Simulation summary

Formula, Symmetry, Case, measured, Functional, Remark, Result
potarite (PdHg), P4/mmm, "point defect Ga_Hg, 1-in-16 replacement", -, DFT-PBEsol, -, unit-cell edge length a 3.016 Å; cell parameter along the c axis 3.723 Å; average nearest-neighbor distance at the 12-coordinate dopant site 2.825 Å; volumetric strain based on volume per atom -0.837 %
β-Ga₂O₃ (100) surface, C2/m, 12.1 Å thick layer, "bulk Ga2O3 (β, C2/m): smallest direct gap = 4.9 eV (ARPES)", PBE0@PBE, -, theoretical lowest direct bandgap 4.436 eV
Al₅AsSbP₃, Pm, -, -, mBJ, -, hole effective mass (harmonic mean over directions) 0.411 m0
CdMnBr₂Cl₂, -, nanosheet, -, DFT-PBEsol, doubtful, hole effective mass (harmonic mean over directions) 1.865 m0